According to PBEsol, MnRhCoGa (space group F-43m) has a cell parameter a of 5.822 Å, a calculated density of 9.641 g/cm3, an average nearest-neighbor distance of 2.521 Å and a mean Ga–neighbor distance (8 nearest neighbors) of 2.521 Å.
At the PBEsol level, LaYIr$_{2}$As$_{2}$ (space group Pmm2, no. 25) (2 + 2 superlattice) shows a V/N of 20.7 Å³/atom.
According to HSE06, ZnSiO$_{3}$ (space group R3c, no. 161) has an onset energy of strong light absorption (abs. coeff. 10/μm) of 7.273 eV, a R(589 nm) of 8.599 %, a real part of the complex refractive index at 589 nm of 1.830, an optical extinction coefficient at a wavelength of 589 nm of 0.000, a real part of the complex refractive index at 193 nm of 2.087 and an optical extinction coefficient at a wavelength of 193 nm of 0.016. Experimentally, ZnSiO3 (amorphous) has a refractive index of 1.65 (at 589 nm).
According to HSE06, ScInTeSe (space group Pm) (2 + 2 superlattice) has a computed band gap of 0.86 eV.
According to r2SCAN, SrCaCo4Ga4 (space group P2/c) (2 + 2 superlattice) has a calculated density of 6.076 g/cm3, an average nearest-neighbor distance of 2.471 Å, a cell parameter a of 5.565 Å, a b of 10.04 Å, a c of 6.869 Å and a lattice parameter β (conventional cell) of 113.9 °.
According to PBEsol, KNaCu$_{2}$TeSe (space group P$\bar{3}$m1, no. 164) (2 + 2 superlattice) has a calculated density of 4.626 g/cm3, an average nearest-neighbor distance of 2.735 Å, a cell parameter a of 4.258 Å, a c of 18.10 Å, a mean Te–neighbor distance (3 nearest neighbors) of 2.460 Å and a mean Se–neighbor distance (3 nearest neighbors) of 2.459 Å.
At the PBEsol level, PbGe3C (space group Imm2) shows an E$_{f}$ of 0.41 eV per atom.
According to HSE06, CdZn5S6 (space group R3) has a computed band gap of 3.14 eV.
According to r2SCAN, InSnCu$_{2}$ (space group P$\bar{6}$m2, no. 187) (3 + 3 superlattice) has a density of electronic states g(E) within roughly 0.4 eV on either side of the Fermi level of 0.348 states/eV per atom.
According to AM05, YLuTa$_{2}$N$_{4}$ (space group P$\bar{3}$m1, no. 164) (3 + 3 superlattice) has a density of electronic states g(E) within roughly 0.4 eV on either side of the Fermi level of 0.042 states/eV per atom.
According to PBEsol, MgCu$_{2}$SnSe$_{2}$S$_{2}$ (space group P2, no. 3) (1 + 1 superlattice) has an E$_{f}$ of -0.55 eV per atom.
At the PBEsol level, SrInBi$_{2}$ (space group P4/mmm, no. 123) shows a density of electronic states g(E) within roughly 0.4 eV on either side of the Fermi level of 0.413 states/eV per atom, a G$_{VRH}$ of 20.01 GPa, a polycrystalline Young's modulus (Hill) of 51.90 GPa, an elastic constant C$_{11}$ of 64.44 GPa, an elastic constant C$_{12}$ of 36.80 GPa and an elastic constant C$_{13}$ of 30.86 GPa.